Simulation summary

HSE run on baddeleyite-type hafnia, Ag replacing Hf, charge 0, spin 1/2, about C1 symmetry, nucleus: O with 1 Ag at 1.97 Å and 2 Hf at 2.09 to 2.12 Å, 2.76 Å from the atom with the most spin finished: oxygen-17 hyperfine interaction tensor eigenvalue closest to zero = -2.65 MHz, ¹⁷O HFC principal value A_ii (second largest in magnitude) = -2.87 MHz, principal component of A(¹⁷O) with the largest absolute value = -14.4 MHz, core-polarization contribution to the ¹⁷O isotropic hyperfine coupling constant = 3.11 MHz